Mg at the Hf position next to C at the O position in monoclinic hafnium oxide [P21/c] (charge -1, spin 1/2, on the O site with 3 Hf at a mean 2.08 Å, about C1 symmetry, nucleus: O with 4 Hf at 2.11 to 2.28 Å, 2.54 Å from the atom with the most spin) was studied in HSE06 (remark: this charge is never the stable one), where its a_iso(¹⁷O) equals -16.1 MHz, its ¹⁷O anisotropic hfi parameter (A∥ − a)/2 equals -4.52 MHz, its spin-up minus spin-down electron count in the atom's Voronoi cell equals 0.034 electrons, its net s-electron spin within the atom's projector augmented-wave sphere equals 0.002 electrons and its p-projected spin magnetization within the atom's PAW sphere equals 0.019 electrons.

A surface O atom (bonded to Si, and to Sb of the adsorbate; 0.4 Å below the adsorbate-free surface's top heavy atom) beside the adsorbed product of the step O-Sb(NMe2)2* + H → O-Sb(NMe2)(NMeCH2)* + H2 (earlier: Sb(NMe2)3 binds at O-H and loses NMe2 as HNMe2) on α-cristobalite SiO2(101) with 4.9 single silanols per nm² (coverage 0.61 per nm²) was studied in HSE06 ΔSCF on r2SCAN+rVV10 geometries (remark: its lab check passed, but had no case like this; the product may have lower forms; less sure, as electrons probably drifted into a level that the hole pulls down), where its EB(O 1s) (adsorbate-free surface E_vac = 0, calibrated to one experimental line) equals 536.73 eV and its O 1s core-level shift with respect to the substrate line equals -1.22 eV.